Task: estimate the r²SCAN result for Ti₆TaRe₂ [I4/mmm, no. 139].
Answer: density ρ 9.39 g/cm3, energy above the convex hull of competing phases 87 meV atom⁻¹, E_coh per atom 5.80 eV per atom and electronic DOS g(E_F) 1.08 per eV per atom

Task: estimate the r²SCAN+rVV10 result for half-Heusler LiMgSb [F-43m, no. 216].
Answer: density ρ 3.52 g/cm3, energy above the convex hull of competing phases -87 meV atom⁻¹ and E_coh per atom 2.76 eV per atom

Q: What does PBEsol give for MnAl₂ [I4/mmm, no. 139]?
A: The density ρ is 4.63 g/cm3, the energy above the convex hull of competing phases is 47 meV atom⁻¹ and the electronic DOS g(E_F) is 0.53 per eV per atom.

Task: estimate the r²SCAN result for Li₆Ag₅Cd [C2/m, no. 12].
Answer: density ρ 6.01 g/cm3, energy above the convex hull of competing phases 10 meV atom⁻¹, E_coh per atom 2.25 eV per atom and electronic DOS g(E_F) 0.29 per eV per atom

Task: estimate the r²SCAN result for Hf₅NiSn₃ [P6₃/mcm, no. 193].
Answer: density ρ 11.93 g/cm3, energy above the convex hull of competing phases 40 meV atom⁻¹, E_coh per atom 5.62 eV per atom and electronic DOS g(E_F) 0.79 per eV per atom

Task: estimate the r²SCAN result for benitoite-type KMgP₃O₉.
Answer: density ρ 2.67 g/cm3, energy above the convex hull of competing phases 6 meV atom⁻¹ and E_coh per atom 5.29 eV per atom

In experiments on Sn(SeO3)2 (α, cubic, Pa-3), the density is 4.534 g/cm³ (single crystal, calculated from X-ray cell).
Task: estimate the r²SCAN result for Sn(SeO₃)₂ [Pa-3, no. 205] (no spin).
Answer: density ρ 4.47 g/cm3 and E_coh per atom 3.95 eV per atom

Task: estimate the r²SCAN result for ScIrCu [Imma, no. 74].
Answer: density ρ 10.79 g/cm3, energy above the convex hull of competing phases 117 meV atom⁻¹, E_coh per atom 5.65 eV per atom and electronic DOS g(E_F) 0.60 per eV per atom

Task: estimate the r²SCAN result for Ga₄SnSb₂Se [I-42m, no. 121].
Answer: density ρ 5.36 g/cm3, energy above the convex hull of competing phases 44 meV atom⁻¹ and E_coh per atom 3.03 eV per atom

Q: What does r²SCAN+rVV10 give for Pb2Ti3O8 [C2/m]?
A: The density ρ is 6.43 g/cm3, the energy above the convex hull of competing phases is 39 meV atom⁻¹ and the E_coh per atom is 6.11 eV per atom.

Measurements on K2GeTe4 (monoclinic) find a density of 4.23 g/cm³ (directly measured).
Q: What does r²SCAN+rVV10 give for K₂GeTe₄ [P2₁/c, no. 14]?
A: The density ρ is 4.28 g/cm3, the energy above the convex hull of competing phases is 5 meV atom⁻¹ and the E_coh per atom is 2.93 eV per atom.

Q: What does r²SCAN give for Mg₂MnIr₅B₂ [P4/mbm, no. 127]?
A: The density ρ is 13.97 g/cm3, the energy above the convex hull of competing phases is -31 meV atom⁻¹, the E_coh per atom is 5.98 eV per atom and the electronic DOS g(E_F) is 0.28 per eV per atom.

Task: estimate the r²SCAN result for LaRh3Sb2 [C2/m].
Answer: density ρ 9.52 g/cm3, energy above the convex hull of competing phases -28 meV atom⁻¹, E_coh per atom 5.05 eV per atom and electronic DOS g(E_F) 0.31 per eV per atom

Task: estimate the r²SCAN result for Ni2FeO4 [Fd-3m].
Answer: density ρ 5.73 g/cm3, energy above the convex hull of competing phases -10 meV atom⁻¹, E_coh per atom 4.98 eV per atom and electronic DOS g(E_F) 0.37 per eV per atom

As measured, SiO2 (P42/mnm) has a density of 4.287 g/cm³ (stishovite, X-ray density) and a cohesive energy of 1809.7 kJ/mol (stishovite, 298 K, enthalpy of atomisation from thermochemical data).
Q: What does r²SCAN give for stishovite (SiO₂)?
A: The density ρ is 4.27 g/cm3, the energy above the convex hull of competing phases is 143 meV atom⁻¹ and the E_coh per atom is 6.33 eV per atom.

Task: estimate the r²SCAN+rVV10 result for Li2ZrI6 [P-31c] (no spin).
Answer: density ρ 4.75 g/cm3 and E_coh per atom 3.18 eV per atom